First-principles data

compound & space group & system & method & atomic volume [Å³/atom] \\
\hline
B$_{4}$PN$_{3}$ & P-43m, cubic & - & MACE-MPA-0 (machine-learned potential) & 8 \\
Ni$_{3}$Cu$_{3}$Sn$_{2}$ & R3m, rhombohedral & at p = 5 GPa & PET-OMat-S (machine-learned potential) & 13 \\
Mg$_{5}$Co$_{9}$Sb$_{7}$ & P-6, hexagonal & - & DFT-PBEsol & 16 \\
ordered Ta$_{0.25}$Nb$_{0.75}$N & Imm2, orthorhombic & - & MACE-MPA-0 (machine-learned potential) & 11 \\